Formula; Symmetry; Case; Functional; Result
Cu8Sn; I4/mmm; -; DFT-r2SCAN; "DOS near EF (about ±0.2 eV) 0.282 states/eV per atom; Hill shear modulus 44.50 GPa; polycrystalline Young's modulus (Hill) 121.1 GPa; single-crystal elastic constant C11 228.2 GPa; single-crystal elastic constant C12 80.51 GPa; single-crystal elastic constant C13 126.2 GPa"
Pt5Cu; P4/mmm; -; DFT-r2SCAN; "DOS near EF (about ±0.2 eV) 1.482 states/eV per atom; total energy with respect to the Cmmm structure 47.87 meV/atom"
Sc3Ag2In; P4/mmm; -; DFT-HSE06; DOS near EF (about ±0.2 eV) 0.495 states/eV per atom
CdO; Pm-3m; at 6 GPa; r²SCAN-L; "DOS near EF (about ±0.2 eV) 0.300 states/eV per atom; mean carrier speed at the Fermi energy 1.445 10⁵ m/s"